Calculated properties

We ran GGA-PBEsol on PdIn₄(101) (space group P4/nbm) (t_film = 6.4 Å) and found that its average nearest-neighbor distance is 2.706 Å, its slab thickness between the outermost nuclei is 5.026 Å and its minimum distance between any two atoms is 2.665 Å.
We ran r²SCAN on Ba₂CdSb₂(100) (space group Cmc2₁) (t_film = 9.7 Å) and found that its E_vac − E_VBM is 3.65 eV.
When the point defect Cuᵢ⁰ in FeB-type YCu (space group Pnma) (copper-rich, 32 atoms/cell) is calculated with HSE (remark: doubtful: it includes the strain energy of another functional's geometry), the defect formation enthalpy ΔHf is 1.15 eV.
When the point defect Zr_Ti (3-fold site) in Ti₂MoC₂Si (space group P6₃mc) (sublattice concentration 1/16) is calculated with r²SCAN, the a is 3.084 Å, the cell length c is 17.45 Å, the doped-site bond distance d_avg, averaged over the 3 nearest neighbours is 2.226 Å and the relative change in volume per atom is 1.098 %.
We ran GGA-PBEsol on the (100) surface of Zr2RuGe2 (space group P4/mbm) (9.7 Å film) and found that its D(E) averaged from about 0.2 eV below to about 0.2 eV above EF is 0.707 states/eV per atom.
When the (001) surface of Ni6AuZn5 (space group P2/m) (18.7 Å film) is calculated with HSE (remark: doubtful: it includes the strain energy of another functional's geometry), the surface energy is 1.63 J m⁻².
When Cs₂SnCl₃Br(100) (space group I4mm) (t_film = 13.7 Å) is calculated with GGA-PBEsol, the calculated bandgap is 1.81 eV.
When the point defect V_Cu⁰ in Mo₃Ir₂Cu₃ (space group R32) (32-atom supercell, referenced to the pure elements) is calculated with MACE-MPA-0 (machine-learned potential), the defect formation enthalpy ΔHf is 0.88 eV.
When ordered Hf₂CSi₀.₅Ge₀.₅(112̄0) (space group P6̄m2) (t_film = 8.1 Å) is calculated with r²SCAN+D3(BJ), the D(E) averaged from about 0.2 eV below to about 0.2 eV above EF is 0.460 states/eV per atom.
We ran HSE on the (10-11) surface of Ca4Ag2Ga (space group R-3m) (13.1 Å film) and found that its D(E) averaged from about 0.2 eV below to about 0.2 eV above EF is 0.448 states/eV per atom.
When a neutral Si-on-Al antisite in Al2Si2O7 (space group P21/c) (44-atom cell) is calculated with mTASK, the calculated E_gap (HOMO-LUMO) is 3.906 eV.
When V₅CoPt₄ (space group P4/mmm) is calculated with r²SCAN+rVV10, the ΔHf is -0.49 eV atom⁻¹.
We ran r²SCAN on the point defect Bi_Sn (site 2 of 4) in Sn₄GeSi₇ (space group P1) (sublattice concentration 1/12) and found that its D(E) averaged from about 0.4 eV below to about 0.4 eV above EF is 0.142 states/eV per atom.
We ran r²SCAN+D3(BJ) on a 2D sheet of MgPSe₃ (space group R3̄) (number of layers: 3) and found that its E_vac − E_CBM is 3.81 eV.
When the (001) surface of LaAsP (space group P21/c) (10.1 Å film) is calculated with HSEsol+SOC, the calculated bandgap is 0.45 eV.
When Y₄BiTe₃(100) (space group I4/mmm) (t_film = 9.2 Å) is calculated with HSE12s (remark: doubtful), the D(E) averaged from about 0.2 eV below to about 0.2 eV above EF is 0.420 states/eV per atom.
We ran GGA-PBEsol on the point defect Bi_Mg (site 2 of 2) in Mg₂SiO₄ (magnesium orthosilicate) (space group P3̄m1) (sublattice concentration 1/12) and found that its total spin moment ms of the cell is 1 μB and its largest atomic spin magnetic moment is 0.184 μB.
We ran TASK on BaSr₂Si₃O₉ (space group R3m) and found that its electron effective mass is 0.47 m_0.
We ran GGA-PBEsol on the point defect Pd_Au in Y₅Rh₂Au (space group Fmmm) (sublattice concentration 1/4) and found that its D(E) averaged from about 0.4 eV below to about 0.4 eV above EF is 0.880 states/eV per atom.
We ran r²SCAN on the point defect Cd_Li in LiScHf₂O₆ (space group R3) (sublattice concentration 1/4) (remark: doubtful) and found that its substitution energy is 4.54 eV.
We ran GGA-PBEsol on Ti₂TaGe (space group P4/mmm) and found that its volume is 15.9 Å³ per atom.
We ran GGA-PBEsol on the point defect Sb_Sn (site 2 of 2) in HfNbSn₂S₈ (space group P3m1) (sublattice concentration 1/6) and found that its D(E) averaged from about 0.4 eV below to about 0.4 eV above EF is 0.261 states/eV per atom.
We ran vdW-DF-cx on the point defect V_Ru⁰ in RuCl₂Br (space group Cc) (supercell of 32 atoms) and found that its D(E) averaged from about 0.4 eV below to about 0.4 eV above EF is 0.772 states/eV per atom.
When UCu₂P₂O₁₀ (space group C2/m) is calculated with HISS, the calculated E_gap (HOMO-LUMO) is 5.008 eV and the largest atomic spin magnetic moment is 0.814 μB.